PbHgSe$_2$ (space group P3m1, No. 156) | PBEsol | conduction-band effective mass: 0.12 m_0
SrCu$_2$S$_2$ (space group I4/mmm, No. 139) | optB88-vdW | conduction-band effective mass: 0.33 m_0
WSBr$_2$I$_2$ (space group P1, No. 1) | rev-vdW-DF2 | conduction-band effective mass: 1.44 m_0
CaCdNb$_4$O$_{12}$ (space group C2/m, No. 12), ε_[010] = -0.5%, uniaxial | r²SCAN | conduction-band effective mass: 1.40 m_0
C$_{18}$H$_{12}$N$_4$ (space group P$\bar{1}$, No. 2), 1.5 GPa | HSE06+D3 | conduction-band effective mass: 1.05 m_0
CaPdO$_3$ (space group P6$_3$/mmc, No. 194), 12 GPa | LDA | conduction-band effective mass: 0.77 m_0
cesium uranate (Cs$_2$UO$_4$) (space group Cmmm, No. 65) | MS-PBEl (remark: doubtful) | conduction-band effective mass: 6.90 m_0
ZrTiFe2Ir2Al2 (space group P-4m2) | revTPSS (remark: doubtful) | conduction-band effective mass: 0.29 m_0
C$_{16}$H$_{12}$N$_8$Se$_2$ (space group P$\bar{1}$, No. 2), 4.5 GPa | r2SCAN+D3(BJ) (remark: doubtful) | conduction-band effective mass: 3.25 m_0
LuZn$_2$SbO$_6$ (space group R3, No. 146) | optB88-vdW | conduction-band effective mass: 0.26 m_0
BeSnZnSe$_3$ (space group P3m1, No. 156) | PBEsol | conduction-band effective mass: 0.36 m_0
BaLi$_4$Bi$_2$ (space group R$\bar{3}$m, No. 166) | SCAN+rVV10 | conduction-band effective mass: 0.36 m_0